Simulation summary

With rSCAN, we obtain for Ga_{Mg} in SrMg2FeH8 (P-3m1) (1 of 6 replaced) (remark: doubtful) a net spin moment of the cell of 0.439 μB and a largest spin moment on one atom of 0.097 μB. With LDA+U, we obtain for N substituting for O (site 2 of 3) in CrO3 (Ama2) (16.7% N) a net spin moment of the cell of 1 μB and a largest spin moment on one atom of 0.810 μB.